## Ga-Zn-O in the amorphous phase (Ga:Zn at. ratio 5:1), O atom (bonded to 3 Ga; 2.87 Å from the defect) at an O vacancy (charge +2; the missing O was bonded to 2 Ga and 1 Zn; nearest metals Zn at 2.1 Å, Ga at 2.4 Å, Ga at 2.6 Å, Ga at 2.9 Å and Ga at 3.2 Å)
DFT (r2SCAN) results
remark: such values missed their lab check; a learned potential made the glass
¹⁷O quadrupolar coupling constant C_Q: 6.43 MHz
EFG tensor asymmetry: 0.56

## amorphous LaAlO3, reaction La-O + HBr → La-Br + H-O of one molecule with one La-O bond, at one 2.67 Å bond picked as typical, with the attacked La bonded to 7 O, and the leaving O to 1 Al and 3 La at angles of 100°, 102° and 103° to the bond
r2SCAN on r2SCAN+rVV10 geometries results
remark: the same calculation in r2SCAN+rVV10 missed its lab check on reaction energies; a learned potential made the glass; other bonds change too; the search is unsure in glasses with a metal; the molecule falls apart with no barrier; includes a lasting rearrangement of the glass
E(product) − E(empty glass) − E(free molecule): 0.67 eV

## a-In–Ga–Zn–O with cation ratio In:Ga:Zn = 3:2:1, O atom (bonded to 2 In and 2 Zn; 3.40 Å from the defect) at an O vacancy holding one H (charge -1; as H on metal; the missing O was bonded to 2 In, 1 Ga and 1 Zn; nearest metals Ga at 2.1 Å, In at 2.1 Å, Zn at 2.5 Å, In at 2.5 Å and In at 3.6 Å)
DFT (r2SCAN) results
remark: not checked against measurements; a learned potential made the glass; metals trap two of the electrons, and in HSE06 such forms are almost never as stable as charge +1; includes a lasting rearrangement of the glass; without the cell's charged background, about 0.2 eV higher per unit of positive charge; with the core hole its sign may differ
O 1s BE shift (initial state only) vs. mean O BE of the defect-free film: 0.24 eV
O 1s BE shift (initial state only, same atom, defective minus pristine): -0.12 eV

## interstitial B near the interface of HfO2/SiO2 on Si(001) (model 2), 0.0 Å into the amorphous SiO2 from interface 3, the second interface of SiO2 with HfO2, bonded to 2 O at charge +3, bonded to 2 Hf + 1 O at charge -1, Fermi level at the VBM of Si, against α-rhombohedral B
DFT (r2SCAN) results
remark: one site in one model; a lower electronic state wasn't relaxed; not checked against measurements
ΔHf (q = -1): 4.77 eV

## gaseous RuH3(SiHCl2)(PF3)3
ωB97X-D3(BJ) results
electric dipole magnitude: 3.26 D

## GaN, Al_Ga–Be_i center, q = +2, point group Cs
RPBE at r2SCAN's lattice results
remark: further local modes may be missing
average Be–N bond length over 3 bonds to the defect Be: 1.681 Å
average Al–N bond length over 2 bonds to the defect Al: 1.844 Å

## chlorinated α-Al2O3(0001), with 5.1 terminal Cl and 5.1 bridging OH per nm², O atom (in C4H10AlO; bonded to C and Al, and to Al of the surface) of the adsorbed product of the step O-H* + AlMe2(OiPr) → O-AlMe(OiPr)* + CH4, coverage 0.73 per nm²
r2SCAN ΔSCF on r2SCAN+rVV10 geometries results
remark: its lab check passed, but had no case like this; the product may have lower forms
O 1s core-level binding energy (CLBE, from the surface's pre-adsorption vacuum level, aligned to one measured peak): 538.68 eV
O 1s CLS relative to the substrate component: 0.55 eV
initial-state component of the O 1s binding energy shift with respect to the substrate line: 0.50 eV
O 1s XPS shift due to final-state effects, measured from the substrate's own peak: 0.05 eV

## Ru(10-11) with H at the transition state for inward diffusion, H coverage 15.1 nm⁻² (10 per cell), least strongly bound atom between its lowest-energy surface and subsurface (depth ≤ 2.15 Å) sites, others stay on the surface
rev-vdW-DF2 results
remark: the saddle leads to a state with another adatom moved
maximum host-atom displacement induced by all H atoms in the cell: 0.19 Å
H-induced host strain energy (supercell total for all H atoms): 0.46 eV

## Ga-Zn-O in the amorphous phase (Ga:Zn at. ratio 2:1), Zn atom (bonded to 5 O; 3.75 Å from the defect) at an O vacancy (charge +2; the missing O was bonded to 3 Ga and 1 Zn; nearest metals Ga at 2.4 Å, Ga at 2.4 Å, Ga at 2.5 Å, Zn at 2.7 Å and Zn at 3.0 Å)
LAK on r2SCAN geometries results
remark: such values missed their lab check; a learned potential made the glass; includes a lasting rearrangement of the glass; the sign means little, as η is near 1
nuclear quadrupole coupling constant C_Q of ⁶⁷Zn: -24.3 MHz

## ordered Hf0.5Zr0.5O2 in No. 7, Y_Hf–Y_Zr center, ordered phase of the alloy, minimum-energy defect configuration at each q
DFT (r2SCAN) results
remark: the pair may not be bound; not checked against measurements
lowest diagonal component of the elastic dipole tensor in its principal axes, for charge state -2 and a Fermi level at the valence band edge (positive if it swells the crystal): 13.3 eV
elastic dipole tensor, middle principal component, q = -2, EF at VBM, positive if the defect expands the lattice: 20.1 eV
P1 in the -2 charge state for EF = Ev (elastic dipole principal values ordered P1 ≥ P2 ≥ P3, positive for dilatation of the crystal): 26.8 eV

## OH on (211)-oriented iridium with a preadsorbed MeCp density of 1.6 × 10¹⁴ cm⁻², cell cross-section 1.82 nm^2
rev-vdW-DF2 results
net Bader charge of the adsorbate: -0.44 e
work-function difference between the surface with and without the adsorbate: -0.03 eV
maximum harmonic vibrational wavenumber of the adsorbate: 3588 1/cm

## the reaction Pt(CH2CHCH2)2* → Pt(CH2CHCH2)* + CH2CHCH2* on Si-terminated PtSi(011) (axes b < a < c) precovered with 15.8 Si per nm², 1.58 nm² cell
harmonic transition-state theory on r2SCAN+rVV10//rev-vdW-DF2 results
remark: the same calculation in rev-vdW-DF2 missed its lab check on clean surfaces' barriers; the barrier may be far too high, as the path may not begin at the reactant's lowest pose; the surface itself rearranges; the search may have missed a lower arrangement of the layer; may be too fast, as any rise to the separated fragments isn't counted
log10 of the reaction probability per gas-surface collision at 300 °C: 0.0